Compound; Case; Method; Remark; Result
theta-alumina; Mg dopant on an Al site neighboring an Al vacancy defect, lowest-energy structure on the migration pathway; r²SCAN; "a rival form or path lies close; the pair may not be bound; an unsure charge correction; not checked against measurements"; "relaxation volume of the defect with charge -4, electron chemical potential at the VBM 4.9 Å³; relaxation volume ΔV_rel of the -4 charge state, Fermi energy at the conduction band edge -23.9 Å³"
SiH3(OCH2CF3)⁻(g) → SiH3(g) + OCH2CF3⁻(g); -; ωB97M-V//ωB97X-D3(BJ); "not checked against measurements; the ion is at best metastable"; 0 K dissociation energy 1.60 eV
gas-phase reaction ZnBr2 + HF → ZnFBr + HBr; -; PBE0-D3(BJ); "not checked against measurements; the saddle lies below the separated products; the barrier from the reactants' complex may be much higher"; "enthalpy of activation at 298 K (one step, relative to separated reactants) 48.1 kJ/mol; entropy change from separated reactants to the transition state of one step (298 K, 1 bar) -114 J/(mol K)"
the gas-phase reaction Al(CH3CH(CH2)CH3)2(CH3) → AlH(CH3CH(CH2)CH3)(CH3) + CH3C(CH2)CH3; -; PBE0-D3(BJ); -; "TS imaginary mode frequency (absolute value) 608 1/cm; carbon-hydrogen distance in the activated complex (bond being broken) 1.75 Å; aluminum-carbon distance in the activated complex (bond being broken) 2.117 Å; forming Al-H bond distance at the TS 1.667 Å"